hybrid DFT (HSE06) gives C on O's site next to Si on Zr's site in monoclinic ZrO2 (P21/c) (remark: the host may rearrange around C_O–Si_Zr(+6); C_O–Si_Zr(+6) may not be converged; shallow levels aren't counted) a most positive stable charge state of 6 e. hybrid DFT (HSE06) predicts that the complex formed by an aluminum substitutional and interstitial carbon (Al<sub>Si</sub>–C<sub>i</sub>) in diamond cubic elemental silicon (Fd-3m, no. 227) (remark: Al_Si–C_i(+1) can rearrange into a lower defect; Al_Si–C_i can rearrange into a lower defect; shallow levels aren't counted) has a most positive stable charge state of 1 e. hybrid DFT (HSE06) gives the complex formed by a boron-on-silicon substitution and an oxygen vacancy (BSi–VO) in alpha-quartz silicon(IV) oxide (P3<sub>2</sub>21, no. 154) (remark: shallow levels aren't counted) a most positive stable charge state of 1 e and a lowest stable charge state of -1 e. hybrid DFT (HSE06) gives Al on Si's site next to Sc on Si's site in 4H-SiC (P63mc) (remark: shallow levels aren't counted) a most positive stable charge state of 0 e and a lowest stable charge state of -2 e.